First-principles data

PBEsol gives YGaN2 (space group R-3m, no. 166) a formation energy of -0.94 eV per atom.

WC predicts that zircon-type ScPO4 (space group I4_1/amd, no. 141) (remark: doubtful: it includes the strain energy of another functional's geometry) has a formation energy of -2.95 eV per atom.

r²SCAN+SOC gives Zr2Ga6C (space group Fm-3m, no. 225) (remark: doubtful: it includes the strain energy of another functional's geometry) a formation energy of 0.11 eV per atom.

SevenNet-0+D3(BJ) (machine-learned potential) gives Sc4AlN5 (space group R-3m) a formation energy of -1.95 eV per atom.